Calculated properties

P42/nmc HfO2(001) on Fd-3m Si(100); r²SCAN+rVV10; interface separation energy 1.22 J/m²; shortest interatomic distance across the interface 1.73 Å; interface dipole -0.574 eV
F-43m ZnS(110) on C2/c Y2MoO6(100); r²SCAN+rVV10; interface separation energy 0.517 J/m²; shortest interatomic distance across the interface 2.02 Å; interface dipole 0.844 eV
monoclinic La₂SiO₅(010)/hexagonal MoS₂(0001); r²SCAN+rVV10; interface separation energy 0.350 J/m²; shortest interatomic distance across the interface 2.60 Å; interface dipole -0.201 eV
cubic Ir(111)/cubic YMg(111); r²SCAN+rVV10; interface separation energy 4.23 J/m²; shortest interatomic distance across the interface 2.72 Å; work function difference (Ir minus YMg) 2.86 eV